Calculated properties

orthorhombic Ag2GeTe3 in Cmc21, temperature: 300 | Boltzmann equation in PET-MAD, on a structure that the potential relaxed and DFT didn't | average lattice thermal conductivity at 300 K from the Boltzmann transport equation with a machine-learned potential: 0.70 W m-1 K-1 | maximum directional lattice thermal conductivity κ_lat at T = 300 K (BTE with MLIP force constants): 0.77 W m-1 K-1 | min. principal κ_L (300 K, BTE, MLIP): 0.62 W m-1 K-1 | ratio of maximum to minimum directional lattice thermal conductivity at 300 K from the Boltzmann transport equation with a machine learning interatomic potential: 1.23 | MLIP-BTE average κ_lat at 300 K with no isotope scattering: 0.70 W m-1 K-1 | MLIP-BTE average phonon linewidth normalized by frequency at 300 K: 5.49 %